{"compound": "monolayer GaS on a polar monolayer of α-In2Se3-type Ga2S3", "system": "1×1 on 1×1 cells, the polar layer strained to fit, the polar layer's dipole towards GaS, which lies on its fourfold side", "method": "r²SCAN+rVV10", "remark": "not checked against measurements", "energy of the GaS conduction band bottom minus the vacuum energy under the polar layer [eV]": -5.352}